Computed values

When an O atom (bonded to 3 In and 1 Ga; 3.02 Å from the defect) at an O vacancy (charge 0; the missing O was bonded to 2 In and 1 Zn; nearest metals In at 1.8 Å, In at 1.9 Å, Zn at 2.0 Å, Ga at 3.0 Å and Zn at 3.4 Å) in a-InGaZnO4 model prepared by cooling at 3 K/ps is calculated with r²SCAN (remark: not checked against measurements; a learned potential made the glass; with the core hole its sign may differ), the O 1s XPS binding energy shift (initial-state approximation) referenced to the mean of all O sites in the defect-free film is 0.15 eV and the change in the atom's initial-state O 1s binding energy on introducing the defect is -0.09 eV.